{"compound": "NiCo2FeSe4", "space_group": "I-42m", "method": "r2SCAN meta-GGA", "remark": "the magnetic order is undecided", "net magnetic moment [μB/atom]": 0.25}
{"compound": "NaSnCl3", "space_group": "R3c", "method": "r²SCAN+rVV10", "net magnetic moment [μB/atom]": 0.00}
{"compound": "TlInF6", "space_group": "R-3", "method": "r²SCAN+rVV10", "net magnetic moment [μB/atom]": 0.00}
{"compound": "MoAl", "space_group": "P4/nmm", "method": "r2SCAN meta-GGA", "net magnetic moment [μB/atom]": 0.00}
{"compound": "LuSc2Co", "space_group": "C2/m", "method": "GGA-PBEsol", "net magnetic moment [μB/atom]": 0.00}
{"compound": "Ni3Sb2S2", "space_group": "R-3m", "method": "r²SCAN+rVV10", "net magnetic moment [μB/atom]": 0.00}
{"compound": "Ba4Zr3TiO12", "space_group": "P4/mmm", "method": "HSE06 hybrid DFT", "net magnetic moment [μB/atom]": 0.00}
{"compound": "CuSe2Cl6", "space_group": "P-1", "method": "r²SCAN+rVV10", "net magnetic moment [μB/atom]": 0.00}
{"compound": "GaSiSe", "space_group": "R-3m", "method": "r²SCAN+rVV10", "net magnetic moment [μB/atom]": 0.00}
{"compound": "OsInGa2", "space_group": "P-421m", "method": "r2SCAN meta-GGA", "net magnetic moment [μB/atom]": 0.00}
{"compound": "Ru3Sn", "space_group": "Pm-3n", "method": "r2SCAN meta-GGA", "net magnetic moment [μB/atom]": 0.94}
{"compound": "Ca2BeP2", "space_group": "Pmmn", "method": "r2SCAN meta-GGA", "net magnetic moment [μB/atom]": 0.00}